{"formula": "V_N–S pair near the SiO2/GaN heterointerface on the polar faces", "case": "1.3 Å into the GaN from interface 1, the Ga face, (0001), of GaN against SiO2", "xc": "HSE06 hybrid DFT", "remark": "one site in one model; the defect moves or rebonds away from this site", "total spin moment in charge state +1 [μ_B]": 0.00, "distance from the S atom to its nearest bonded neighbor, Ga, in the +1 charge state [Å]": 2.283, "atomic charge of S in the intrinsic atomic orbital basis, charge state +1 [e]": -0.15}
{"formula": "near-interfacial interstitial C in a stack of nitrided SiO2 on the polar faces of 4H-SiC", "case": "1.2 Å into the amorphous SiO2 from interface 1, the Si face, (0001), of 4H-SiC against nitrided SiO2, bonded to 1 C + 1 H at charge +2, bonded to 1 C + 1 H + 2 Si at charge -2", "xc": "HSE06 hybrid DFT", "remark": "one site in one model; the defect moves or rebonds away from this site", "total spin moment in charge state +1 [μ_B]": 1, "distance from the C atom to its nearest bonded neighbor, H, in the +1 charge state [Å]": 1.088, "atomic charge of C in the intrinsic atomic orbital basis, charge state +1 [e]": -0.41, "largest Hirshfeld-projected spin on any one atom, an C atom, charge state +1 [μ_B]": 0.65}
{"formula": "interstitial O near the monoclinic HfO2(001)/amorphous SiO2 interface", "case": "5.2 Å into the amorphous SiO2 from interface 2, bonded to 1 O + 2 Si at charge +1, bonded to 2 Si at charge -2", "xc": "HSE06 hybrid DFT", "remark": "one site in one model", "total spin moment in charge state +1 [μ_B]": 1, "shortest bond distance from the O atom, to a neighboring O, charge state +1 [Å]": 1.326, "atomic charge of O in the intrinsic atomic orbital basis, charge state +1 [e]": -0.33, "largest Hirshfeld-projected spin on any one atom, an O atom, charge state +1 [μ_B]": 0.75}
{"formula": "near-interfacial V_O (H added) in Al2O3/Ge(001)", "case": "0.4 Å into the amorphous Al2O3 from interface 1, the upper (001) face of Ge against Al2O3", "xc": "HSE06 hybrid DFT", "remark": "one site in one model", "total spin moment in charge state +1 [μ_B]": 0.00, "distance from the H atom to its nearest bonded neighbor, Ge, in the +1 charge state [Å]": 1.522, "atomic charge of H in the intrinsic atomic orbital basis, charge state +1 [e]": -0.07}
{"formula": "V_O + F near the interface of amorphous Al2O3 on single-layer WSe2", "case": "1.7 Å into the amorphous Al2O3 from interface 1", "xc": "HSE06+D3(BJ)", "remark": "one site in one model", "total spin moment in charge state 0 [μ_B]": 1, "distance from the F atom to its nearest bonded neighbor, Al, in the 0 charge state [Å]": 1.757, "atomic charge of F in the intrinsic atomic orbital basis, charge state 0 [e]": -0.48, "largest Hirshfeld-projected spin on any one atom, an W atom, charge state 0 [μ_B]": 0.37}
{"formula": "Si vacancy near the interface in a HfO2/SiO2/Si(110) stack", "case": "6.5 Å into the Si from interface 4, the lower (110) face of Si against SiO2, at a site bonded to 4 Si", "xc": "HSE06 hybrid DFT", "remark": "one site in one model", "total spin moment in charge state +2 [μ_B]": 0.00, "smallest Si-Si interatomic distance across the vacant site (charge state +2) [Å]": 3.14}
{"formula": "In_i point defect near the interface of a-Al2O3 on a-InGa3Zn2O8", "case": "5.7 Å into the amorphous InGa3Zn2O8 from interface 2, bonded to 6 O at charge +3, bonded to 1 In + 3 O at charge +1", "xc": "HSE06 hybrid DFT", "remark": "one site in one model", "total spin moment in charge state +2 [μ_B]": 1, "distance from the In atom to its nearest bonded neighbor, O, in the +2 charge state [Å]": 2.143, "atomic charge of In in the intrinsic atomic orbital basis, charge state +2 [e]": 0.98, "largest Hirshfeld-projected spin on any one atom, an In atom, charge state +2 [μ_B]": 0.27}
{"formula": "an N vacancy near the interface of amorphous Al2O3 on amorphous Si3N4", "case": "4.1 Å into the amorphous Si3N4 from interface 2, at a site bonded to 2 Si", "xc": "HSE06 hybrid DFT", "remark": "one site in one model", "total spin moment in charge state 0 [μ_B]": 1, "smallest Si-Si interatomic distance across the vacant site (charge state 0) [Å]": 2.50, "largest Hirshfeld-projected spin on any one atom, an Si atom, charge state 0 [μ_B]": 0.54}
{"formula": "an adatom of F on free-standing monolayer MoS2 (2H) under 2% biaxial compression", "xc": "HSE06 hybrid DFT", "remark": "such sites, shapes and spins missed their lab check", "M_tot (spin only, q = +1) [μ_B]": 0.0, "separation between the F atom and its closest neighbour, S, for q = +1 [Å]": 1.57, "out-of-plane height of F above the monolayer's outer atomic plane in the +1 charge state [Å]": 1.41, "Bader charge of the F atom in charge state +1 [e]": -0.67, "M_tot (spin only, q = 0) [μ_B]": 1, "separation between the F atom and its closest neighbour, S, for q = 0 [Å]": 1.82}
{"formula": "a Ga dangling bond (backed by three N) with added OH near the interface of SiO2 on the polar faces of Al0.25Ga0.75N", "case": "0.6 Å into the Al0.25Ga0.75N from interface 1, the metal face, (0001), of Al0.25Ga0.75N against SiO2", "xc": "HSE06 hybrid DFT", "remark": "one site in one model; the passivant also bonds to other atoms", "total spin moment in charge state +2 [μ_B]": 0.00}
{"formula": "As on Ga's site near the interface of Al2O3 on In0.5Ga0.5As(110)", "case": "9.1 Å into the In0.5Ga0.5As from interface 2, the lower (110) face of In0.5Ga0.5As against Al2O3, at a site bonded to 4 As", "xc": "HSE06 hybrid DFT", "remark": "one site in one model", "total spin moment in charge state 0 [μ_B]": 0.00, "shortest bond distance from the As atom, to a neighboring As, charge state 0 [Å]": 2.567, "atomic charge of As in the intrinsic atomic orbital basis, charge state 0 [e]": 0.21}
{"formula": "O vacancy near the HfO2/Ga-terminated GaAs(001) interface", "case": "2.3 Å into the amorphous HfO2 from interface 2, the lower cation-terminated (001) face of GaAs against HfO2, at a site bonded to 3 Hf", "xc": "HSE06 hybrid DFT", "remark": "one site in one model; the defect moves or rebonds away from this site", "total spin moment in charge state +2 [μ_B]": 0.00, "smallest Hf-Hf interatomic distance across the vacant site (charge state +2) [Å]": 3.36}
{"formula": "monolayer puckered GeSe (free-standing) containing Al_Ge", "xc": "HSE06 hybrid DFT", "remark": "such sites, shapes and spins missed their lab check", "M_tot (spin only, q = -1) [μ_B]": 0.0, "separation between the Al atom and its closest neighbour, Se, for q = -1 [Å]": 2.36, "Bader charge of the Al atom in charge state -1 [e]": 2.19}
{"formula": "indium on the silicon site near the interface of a-SiO2 on a-InGaZnO4", "case": "0.9 Å into the amorphous SiO2 from interface 2, at a site bonded to 4 O", "xc": "HSE06 hybrid DFT", "remark": "one site in one model", "total spin moment in charge state 0 [μ_B]": 1, "distance from the In atom to its nearest bonded neighbor, O, in the 0 charge state [Å]": 2.020, "atomic charge of In in the intrinsic atomic orbital basis, charge state 0 [e]": 1.35, "largest Hirshfeld-projected spin on any one atom, an O atom, charge state 0 [μ_B]": 0.85}
{"formula": "In on P's site near the interface of Al2O3 on In-terminated InP(001)", "case": "1.1 Å into the InP from interface 2, the lower cation-terminated (001) face of InP against Al2O3, at a site bonded to 4 In", "xc": "HSE06 hybrid DFT", "remark": "one site in one model", "total spin moment in charge state +2 [μ_B]": 0.00, "distance from the In atom to its nearest bonded neighbor, O, in the +2 charge state [Å]": 2.153, "atomic charge of In in the intrinsic atomic orbital basis, charge state +2 [e]": 0.50}
{"formula": "one F atom on free-standing pristine graphene", "case": "where it lands", "xc": "RPBE-D3(0) on r²SCAN+rVV10 geometries", "remark": "the spin state depends on the k-mesh", "total m_spin [μ_B]": 0.00}